Calculated properties

TASK predicts that an O vacancy with added S near the interface of amorphous La2O3 on amorphous SiO2 (1.8 Å into the amorphous La2O3 from interface 1) (remark: one site in one model; a metastable level in HSE06; the glass itself may hold the carrier; the defect moves or rebonds away from this site; includes a wider rearrangement of the stack; its depth differs with its charge; the same calculation in HSE06 missed its lab check) has an Et − Ev (+1/0), a-La2O3 of 0.85 eV and an Et − Ev (0/-1), a-La2O3 of 4.60 eV.
HSE06 hybrid DFT gives oxygen vacancy near the HfO2/Ge(001) interface (0.2 Å into the amorphous HfO2 from interface 2, the lower (001) face of Ge against HfO2, at a site bonded to 2 Ge + 1 Hf) (remark: one site in one model; this method missed its lab check) a 73Ge isotropic hyperfine interaction at the main spin-bearing atom, charge state -1 of -301.3 MHz.
HSE06 ΔSCF on r²SCAN+rVV10 geometries predicts that an N atom (in C16H40N4Ta, which has no bond to the surface; bonded to 2 C and Ta; one of 2 alike) of reacted Ta(NtBu)(NEt2)3 (turned into C16H40N4Ta (with H from the slab, with no bond to the surface)) on (0001) face of beta-Si3N4 bearing 6.0 OH and 6.0 NH species per square nanometre (adsorbed at an areal density of 0.67/nm²) (remark: its lab check passed, but had no case like this; the surface is metastable, as it has a lower form; other products may be lower) has an EB(N 1s) (adsorbate-free surface E_vac = 0, calibrated to one experimental line) of 404.01 eV and a N 1s binding energy shift relative to the substrate peak of 1.11 eV.
rev-vdW-DF2 predicts that adsorbed BBr2 on Mo(111) (remark: some starts fell apart, so it may be short-lived) has a minimum adsorbate–surface Br–Mo distance of 2.66 angstrom, a minimum adsorbate–surface B–Mo distance of 2.17 angstrom and a Br-B bond length of the adsorbed species of 2.11 angstrom.
PBEsol on rescaled r²SCAN geometries gives interstitial B in ZrSi2 [Cmcm] (B takes a site of Si and pushes that atom out, under 1 bar each of B2H6 and H2, if no compound forms) (remark: not checked against measurements) a log10 of the boron solubility (atoms per host atom) at 100 °C of -25.1, a log10 of the boron solubility (atoms per host atom) at 400 °C of -11.7 and a log10 of the boron solubility (atoms per host atom) at 800 °C of -5.4.
r²SCAN+rVV10 + harmonic transition-state theory on rescaled r²SCAN geometries and vibrations predicts that nitrogen diffusing interstitially in Mo2C (molybdenum hemicarbide) [Pbcn] (N on the C site with that atom kicked out in the ground state, along the fastest diffusion direction, [001], at 1 bar N2, assuming a dilute solution and no compound formation) (remark: not checked against measurements; the lowest interstitial has a host atom off its site, which may take a high barrier to reach; in the undisturbed crystal it would dissolve less, bind to vacancies more strongly and perhaps move faster; one saddle of the network is mostly a move of host atoms, with an assumed prefactor; reaching this path from the most stable site may cost more) has a log10 P (permeability in atoms/m/s, T = 100 °C) of -9.7, a log10 P (permeability in atoms/m/s, T = 400 °C) of 2.6 and a log10 P (permeability in atoms/m/s, T = 800 °C) of 8.4.
HSE06 on r²SCAN+rVV10 geometries gives monoclinic (P21/c) Hf0.25Zr0.75O2 with Ti on 6.25% of the cation sites (stress-free, one quasi-random Zr23Hf7Ti2O64 cell) (remark: not checked against measurements) a highest occupied level relative to that of the polar Pca2_1 phase, aligned at the anions of 0.02 eV and a lowest unoccupied level relative to that of the polar Pca21 phase, aligned at the anions of -0.02 eV.
DFT (PBEsol) gives CaCuSn [Imm2] (DFT-r2SCAN optimised structure, a0 < c0 < b0) a ρ₀λ product along a (constant mean free path approximation) of 16.4 ×10⁻¹⁶ Ω m², a ρ₀λ product along b (constant mean free path approximation) of 39.6 ×10⁻¹⁶ Ω m², a ρ₀λ product along c (constant mean free path approximation) of 38.1 ×10⁻¹⁶ Ω m² and a ρ·λ (constant-MFP model, with ρ taken as 3/Tr σ) of 26.7 ×10⁻¹⁶ Ω m².
DD-PBE0 on HSE06 geometries gives the Ga_Al-Cu_i complex in sapphire (aluminum(III) oxide) (charge 0, spin 1/2, about C3 symmetry, nucleus: Cu with 1 Ga at 2.10 Å, 6 O at 2.12 to 2.17 Å and 1 Al at 2.28 Å, part of the defect, 2.1 Å from the atom with the most spin) (remark: transition-metal guests' couplings missed their lab check; this charge is never the stable one; much of the isotropic part may be the PAW potential's error; the orbital term is left out, and may be large) an isotropic ⁶³Cu HFCC of 964 MHz.
r2SCAN meta-GGA predicts that a Zn atom (neighbours O at 1.95, 1.99 and 2.03 Å; H at 1.65 Å; nearest metal Ga at 2.74 Å; 1.65 Å from the defect) at an O vacancy with one H 2.1 Å away (charge -1; as H on metal; the missing O was bonded to 2 Ga and 1 Zn; the metals nearest to the vacant site are Ga at 1.4 Å, Ga at 1.4 Å, Zn at 1.9 Å, Ga at 3.8 Å and In at 3.8 Å) in a-InGaZnO4 at a low density of 5.24 g/cm³ (remark: not checked against measurements; a learned potential made the glass; metals trap two of the electrons, and in HSE06 such forms are almost never as stable as charge +1; without the cell's charged background, about 0.2 eV higher per unit of positive charge; with the core hole its sign may differ) has an initial-state Zn 1s core-level binding energy shift relative to the Zn average in the defect-free film of 0.47 eV and a ΔEB(Zn 1s, initial state) with respect to the same site in the defect-free cell of 0.26 eV.
r²SCAN+rVV10 gives a shorted capacitor of polar (Pca21) ZrO2 (001) between Ti-ended TiN(111) electrodes (8 cation planes thick, rock-salt TiN strained to fit the film, abrupt single-domain model, polarization counted from cubic fluorite, with 1/2 O added and 1/2 H added for each outermost cation at its top interface, at the bottom electrode) (remark: this method missed its lab check; a band edge is near the Fermi level in r2SCAN+rVV10, so carriers may spill into the film; electrons in the film probably pin an interface's barrier; includes any change in the interface's bonding) a change in the interfacial barrier EC − EF on ferroelectric switching (P away from minus toward the electrode) of 0.65 eV.
binary-encounter-Bethe (BEB) theory on Hartree-Fock orbitals with an ωB97M-V threshold gives gaseous GeCl3(OSiH3) (name: trichloro(siloxy)germane) (remark: not checked against measurements) a total electron-impact ionization cross section Q_ion(12 eV) of 0.0463 Å² and a total electron-impact ionization cross section Q_ion(15 eV) of 1.24 Å².
HSE06 on r²SCAN geometries gives an In atom (bonded to 4 O; to 5 O without the defect; 3.54 Å from the defect) at an O vacancy holding two H (charge +2; as one H on metal and a hydroxyl; the missing O was bonded to 1 In, 1 Ga and 1 Zn; nearest metals Ga at 1.7 Å, In at 2.3 Å, Zn at 2.4 Å, In at 3.3 Å and Zn at 3.4 Å) in amorphous indium gallium zinc oxide with an atomic ratio of In:Ga:Zn = 2:1:2 (remark: such values missed their lab check, which had only other elements; a learned potential made the glass) a ¹¹⁵In quadrupole coupling C_Q (eQV_zz/h) of 291 MHz.
PBEsol on HSE06 geometries predicts that Ir_Zr in monoclinic zirconium(IV) oxide (charge +3, spin 2, about C1 symmetry, nucleus: Zr with 7 O at 2.04 to 2.26 Å, 3.23 Å from the atom with the most spin) (remark: hardly checked against measurements for such a metal; not a gapped ground state in this method; the isotropic part is numerically unsure by about 3 MHz; the isotropic part lacks core polarization) has an a_iso(⁹¹Zr) of -4.89 MHz.
ωB97M-V//ωB97X-D3(BJ) predicts that the gas-phase dissociation La(NH2)(OEt)2⁺ → La(NH2)(OEt)⁺ + OEt (remark: not checked against measurements; a structure keeps a stray imaginary mode) has a 0 K dissociation energy of 1.91 eV.
LAK on r²SCAN geometries gives Sc-substituted ZnO (P63mc, Zn-site dopant fraction 1.39%, dopant density 5.9×10²⁰ cm⁻³) (periodically doped with neutral impurities, r2SCAN cell parameters from before doping, excluding SOC) (remark: not checked against measurements) an energy of the lowest VBM-derived level in the doped crystal relative to the undoped VBM of -0.273 eV, a weight of the lowest split VBM level in the spectral function of 11 %, a shift of the second-lowest VBM sublevel (doped − undoped) of 0.012 eV and a spectral weight of the second-lowest sublevel of the split valence band edge of 84 %.
ωB97M-V//r²SCAN+rVV10 predicts that the reaction Cl* + H* → HCl(g) (recombinative desorption) at two bonded surface atoms (Ga-Cl and N-H) on GaN (11-20) surface, otherwise clean (surface cell area 1.14 nm²) (remark: not checked against measurements; other bonds change too) has a reaction energy including product desorption of 2.45 eV, a reaction energy to the adsorbed products, before desorption of 2.00 eV and an energy of desorption of the gaseous product of 0.45 eV.
RPBE predicts that 6-atom antimony cluster on the (111) surface of silver (most stable configuration found, no reaction with the surface) (remark: the same calculation in r2SCAN+rVV10 missed its lab check; a larger cell may hold a lower, longer shape) has an Eb/n relative to isolated adatoms (positive = attractive) of 0.39 eV, an E_(N−1) + E1 − EN (adsorbed clusters and isolated adatom) of 0.26 eV, an average binding energy per atom of the supported cluster, free-atom reference (positive = bound) of 2.43 eV, an E_frag (4 + 2 atoms, fragments adsorbed) of 0.15 eV and an E_frag (3 + 3 atoms, fragments adsorbed) of -0.26 eV.
r²SCAN+rVV10//rev-vdW-DF2 predicts that the reaction Ru(acac)2(CO)2* → Ru(acac)2(CO)* + CO* on Al-terminated RuAl(100) (acac: acetylacetonate) (remark: this method puts whole depositions too far uphill) has a ΔEr (each adsorbed species calculated separately) of -0.54 eV.
HSE06 hybrid DFT gives Ge-on-Ga substitution close to the Al2O3/In0.5Ga0.5As(001) interface, In0.5Ga0.5As cation-terminated (interface 1 (cation-terminated upper (001) face of In0.5Ga0.5As under Al2O3), 3.6 Å into In0.5Ga0.5As) (remark: one site in one model; one charge is only metastable; this method missed its lab check) a Fermi level position above the In0.5Ga0.5As VBM where the stable charge state changes between +1 and 0 of 1.17 eV.
r²SCAN+rVV10 gives sphalerite-type AlN with Mg and Ge occupying 8.33% and 8.33% of the cation sublattice, respectively (cell and ions relaxed to zero stress, single Al40Mg4Ge4N48 SQS cell) an ECN(Al) of 4.0, an average first-shell bond length of Al of 1.891 angstrom, an ECN(Ge) of 4.0, an average first-shell bond length of Ge of 1.876 angstrom, an ECN(Mg) of 4.0 and an average first-shell bond length of Mg of 2.032 angstrom.
ωB97M-V/C-PCM//B3LYP-D4 gives the aqueous cleavage of the Si-O bond of Si(NH2)2(OH)-OSiH3 (a cluster model of silicon oxynitride) by HF with H3PO4 (3 further explicit waters, etchant at 1 mol/L, its parts already together, associative path) (remark: this method missed its lab check; in ωB97M-V/SMD it lies below a neighboring minimum, so is no barrier from that side) a ΔG(isolated reactants → H-transfer TS4) at 25 °C of -65.6 kJ/mol and a Gibbs energy of the hydrogen-transfer transition state TS5 referenced to infinitely separated reactants at 25 °C of -60.7 kJ/mol.
ωB97M-V//r²SCAN+rVV10 predicts that the reaction O-H* + Ta(NtBu)(NEt2)3 → O-Ta(NtBu)(NEt2)2* + HNEt2 (first ligand exchange) on amorphous HfO2 surface with an OH density of 6.7 nm⁻² (surface cell area 1.19 nm²) (remark: r2SCAN+rVV10 missed its lab check on barriers; a barrierless path may exist; crowded by its periodic images; one patch of a glass that a learned potential made; other bonds change too) has an energy barrier of the reverse surface reaction, from adsorbed products of 0.96 eV.
RPBE predicts that a Si dangling bond (backed by one Ge, one O and one Si) near the interface of HfO2/SiO2 on Si0.5Ge0.5(001) strained to Si (0.7 Å into the Si0.5Ge0.5 from interface 1, the upper (001) face of Si0.5Ge0.5 against SiO2, total charge 0, reaction: Si-H → bare Si + H in a nearby bond) (remark: one path at one site in one model; the same calculation in HSE06 missed its lab check) has an energy barrier from the initial state to the transition state of 2.91 eV, a backward barrier of 0.77 eV and a reaction energy, ΔE of 2.14 eV.
binary-encounter-Bethe (BEB) theory on G0W0 levels//ωB97X-D3(BJ) gives gaseous ZrH2F2 (name: difluorodihydridozirconium) (remark: not checked against measurements) a σ_max (total electron-impact ionization) of 7.44 Å² and a peak position of the electron-impact ionization cross section of 89 eV.
r2SCAN meta-GGA gives a Ga atom (bonded to 4 O; to 5 O without the defect; 2.36 Å from the defect) at an O vacancy (charge +2; the missing O was bonded to 3 Ga; nearest metals Ga at 2.4 Å, Ga at 2.5 Å, Ga at 2.7 Å, Ga at 3.1 Å and Ga at 3.7 Å) in Ga2O3 in the amorphous state (remark: not checked against measurements; a learned potential made the glass; includes a lasting rearrangement of the glass; without the cell's charged background, about 0.2 eV higher per unit of positive charge; with the core hole its sign may differ) an initial-state Ga 1s core-level binding energy shift relative to the Ga average in the defect-free film of 0.64 eV and a ΔEB(Ga 1s, initial state) with respect to the same site in the defect-free cell of 0.52 eV.
r2SCAN meta-GGA gives the Ti_Si-C_i complex in 4H-carborundum (most favourable atomic arrangement for each defect charge) (remark: not checked against measurements) an ε(0/-1) − Ev of 1.79 eV, a pressure coefficient of the (0/-1) charge transition level with respect to the valence band edge of 11 meV/GPa and a pressure coefficient of the (0/-1) transition level relative to the conduction band, as depth below the CBM of -9 meV/GPa.
transition-state theory on PBEsol with r²SCAN+rVV10's prefactor gives a single Fe adatom at a close-packed step of Pt(100) (remark: the same calculation in r2SCAN+rVV10 missed its lab check on barriers) an intralayer hop rate per path on the terrace, 25 °C of 9.9e-09 s⁻¹, an intralayer hop rate per path on the terrace, 100 °C of 0.00014 s⁻¹, an intralayer hop rate per path on the terrace, 250 °C of 8.0 s⁻¹ and an intralayer hop rate per path on the terrace, 400 °C of 3400 s⁻¹.
PBEsol on HSE06 geometries gives the Ag_Zn-V_O complex in zincite (zinc monoxide) (charge 0, spin 1/2, about Cs symmetry, nucleus: O with 4 Zn at 1.94 to 2.01 Å, 4.06 Å from the atom with the most spin, mean of 2 alike) (remark: this charge is never the stable one) a ¹⁷O isotropic hyperfine coupling constant of -9.64 MHz, an anisotropic part b of the ¹⁷O hyperfine interaction (A∥ = a_iso + 2b) of -3.93 MHz, an eQV_zz/h at the ¹⁷O nucleus of -0.74 MHz and a net unpaired spin inside the atomic Voronoi polyhedron of 0.026 electrons.
PBE0-D3(BJ)/SMD//B3LYP-D4 gives the cleavage of the Sc–N bond by HCl in water for the Sc(OH)F(H2O)-NHSc(OH)2(H2O) cluster model of ScN (pathway with the new ligand coordinating to the metal first, 3 additional explicit waters, preformed etchant complex at 1 mol/L) (remark: this method missed its lab check; includes the metal's uptake of water; the metal may hold too few waters; forms with a further bridge, which can be much lower, were left out) a relative Gibbs energy of the pre-reactive complex (25 °C, separated reactants as zero) of -110.2 kJ/mol, a ΔG_TS1 relative to the sum of the isolated reactants (Sc–Cl bond making, T = 25 °C) of -72.1 kJ/mol, a G(intermediate) − G(separated reactants) at 25 °C (bond intact, new non-aqua ligand on the metal) of -108.7 kJ/mol, a free energy of the second transition state (Sc–N bond breaking and hydrogen transfer) with respect to the isolated reactants at 25 °C of -63.0 kJ/mol and a G_rel of the product complex (25 °C, reference: infinitely separated reactants) of -166.7 kJ/mol.
HSE06 hybrid DFT predicts that Cr_Si in sinoite (disilicon dinitride oxide) (charge +1, spin 1/2, about C1 symmetry, nucleus: Si with 1 O at 1.61 Å and 3 N at 1.70 to 1.77 Å, 3.0 Å from the atom with the most spin) has a net unpaired spin inside the atomic Voronoi polyhedron of 0.007 electrons, an integrated s spin density inside the atomic PAW sphere of 0.003 electrons and an integrated p spin density inside the atomic PAW sphere of 0.006 electrons.
transition-state theory with Eckart tunneling on ωB97M-V//ωB97X-D3(BJ) predicts that SiH2ClCH3 + H2 → SiH3Cl + CH4 (gas-phase protonolysis) (remark: this method missed its lab check on rates) has a common logarithm of the high-pressure limiting rate coefficient in cm³ molecule⁻¹ s⁻¹ at 100 °C of -51.0, a common logarithm of the high-pressure limiting rate coefficient in cm³ molecule⁻¹ s⁻¹ at 200 °C of -42.9, a common logarithm of the high-pressure limiting rate coefficient in cm³ molecule⁻¹ s⁻¹ at 300 °C of -37.6 and a common logarithm of the high-pressure limiting rate coefficient in cm³ molecule⁻¹ s⁻¹ at 400 °C of -33.8.